1. WZ GaAs, -2.4% biaxial strain in the (0001) plane: Tersoff (force field) lowest optical phonon at the zone centre (negative if imaginary) 87.94 cm⁻¹
2. HfSSe [P21/m]: LDA lowest optical phonon at the zone centre (negative if imaginary) 59.25 cm⁻¹
3. SnSiC2 [P-4m2]: LDA lowest optical phonon at the zone centre (negative if imaginary) 236.8 cm⁻¹
4. GaInS2 [P-6m2]: PBE+D3(BJ) lowest optical phonon at the zone centre (negative if imaginary) 21.24 cm⁻¹
5. Sr2HfZrO6 [P4/mmm]: PBEsol lowest optical phonon at the zone centre (negative if imaginary) -62.99 cm⁻¹, mean electronic relative permittivity 4.535, long-wavelength refractive index (mean over directions) 2.130, birefringence (extraordinary less ordinary index) -0.001
6. Ni3Ru3MoTi [P4mm]: MACE-MPA-0 (machine-learned potential) lowest optical phonon at the zone centre (negative if imaginary) 109.3 cm⁻¹
7. graphite (C) [P63/mmc], -1.6% biaxial strain in the (0001) plane: rev-vdW-DF2 lowest optical phonon at the zone centre (negative if imaginary) 47.74 cm⁻¹
8. Si2CSn [Pmm2]: PBEsol lowest optical phonon at the zone centre (negative if imaginary) 138.0 cm⁻¹